Simulation summary

When a free-standing 0.61 nm thick (100) film of Al3Sc (space group Pm-3m) (3 atomic layers thick, Al-terminated top and bottom, top side covered with 6 ordered O adatoms per nm²) is calculated with r2SCAN, the perpendicular offset Δz of O above the highest-lying atom of the film is 1.05 Å and the closest contact distance from adsorbed oxygen to any aluminum atom is 1.75 Å.
We ran r2SCAN on a free-standing 1.7 nm thick (001) film of TiSi2 (space group Fddd) (a < b < c, 8 atomic layers thick, ordered O adlayer on the top surface at 5.1 atoms/nm²) and found that its perpendicular offset Δz of O above the highest-lying atom of the film is 0.80 Å and its closest contact distance from adsorbed oxygen to any silicon atom is 1.76 Å.
When a free-standing 1.05 nm thick (110) film of RuAl (space group Pm-3m) (5 layers of atoms, upper face decorated with ordered oxygen adatoms at an areal density of 7.9 nm⁻²) is calculated with r2SCAN (remark: magnetic here, unlike the bulk, perhaps spuriously), the perpendicular offset Δz of O above the highest-lying atom of the film is 0.87 Å, the closest contact distance from adsorbed oxygen to any aluminum atom is 1.80 Å and the closest contact distance from adsorbed oxygen to any ruthenium atom is 2.15 Å.
We ran r2SCAN on a free-standing 1.84 nm thick (111) film of CoSi2 (space group Fm-3m) (atomic layers: 18, termination: Si on Co (both surfaces), as-cut outer layer spacing: 0.77 Å, adsorbate: O (ordered, top surface), coverage: 8.2 atoms/nm²) and found that its perpendicular offset Δz of O above the highest-lying atom of the film is 1.01 Å and its closest contact distance from adsorbed oxygen to any silicon atom is 1.60 Å.
We ran r2SCAN on a free-standing 0.8 nm thick (0001) film of MoP (space group P-6m2) (5 atomic layers, both faces Mo-terminated, with 5.5 O atoms/nm² adsorbed in an ordered layer on the top face) and found that its perpendicular offset Δz of O above the highest-lying atom of the film is 1.07 Å and its closest contact distance from adsorbed oxygen to any molybdenum atom is 2.00 Å.
We ran r2SCAN on a free-standing 1.24 nm thick (111) film of Cu (space group Fm-3m) (6 layers of atoms, upper face decorated with ordered oxygen adatoms at an areal density of 9 nm⁻²) (remark: magnetic here, unlike the bulk, perhaps spuriously) and found that its perpendicular offset Δz of O above the highest-lying atom of the film is 1.01 Å and its closest contact distance from adsorbed oxygen to any copper atom is 1.85 Å.